DFT results

Formula & Space group & System & Method & Remark & Result \\
\hline
TaNi5 & Cmmm & - & GGA-PBEsol & without LO-TO splitting & maximum zone-center phonon frequency (no LO-TO splitting) 278 cm-1 \\
orthorhombic Ag$_{10}$PtAu & Fmmm, no. 69 & +3% biaxial strain in the (100) plane, other dimensions held & r²SCAN & - & lowest zone-center optical phonon frequency (negative if imaginary) 36.30 cm-1 \\